DFT results

At the r2SCAN+rVV10 level, AuF<sub>16</sub>H<sub>4</sub>Sb<sub>2</sub> in P-1 shows a distance between the nearest hydrogen and fluorine atoms of 0.97 Å, a distance between the nearest antimony and fluorine atoms of 1.87 Å and a distance between the nearest gold and fluorine atoms of 2.12 Å.